Simulation summary

When a W vacancy near the interface of amorphous HfO2 on monolayer WSe2 (monolayer WSe2 side of interface 1, 3.2 Å in, site with 6 Se neighbours) is calculated with HSE06+D3(BJ) (remark: one site in one model; the carrier is trapped on other atoms nearby; the defect moves or rebonds away from this site; this method missed its lab check), the E(+2/+1) − Ev, 1L-WSe2 is 0.29 eV, the (+2/+1) transition level below the conduction band minimum of monolayer WSe2 is 1.46 eV, the Fermi level above the amorphous HfO2 VBM at which charge states +2 and +1 have equal formation energy is 2.64 eV, the Ec − E(+2/+1), amorphous HfO2 is 2.91 eV, the E(+1/-1) − Ev, 1L-WSe2 is 0.63 eV and the (+1/-1) transition level below the conduction band minimum of monolayer WSe2 is 1.12 eV.
We ran r²SCAN+rVV10 on an O vacancy near the interface of amorphous Al2O3 on monolayer WSe2 (1.7 Å into the amorphous Al2O3 from interface 1) (remark: one site in one model; a metastable level in HSE06; a lower structure may be missing; the same calculation in HSE06 missed its lab check) and found that its E(+2/+1) − Ev, 1L-WSe2 is 0.01 eV.
We ran r²SCAN+rVV10 on an N vacancy with added F near the interface of h-BN on monolayer WSe2 (1.9 Å into the h-BN from interface 1) (remark: one site in one model; a metastable level in HSE06; includes a wider rearrangement of the stack; the same calculation in HSE06 missed its lab check) and found that its E(+2/+1) − Ev, 1L-WSe2 is 0.33 eV.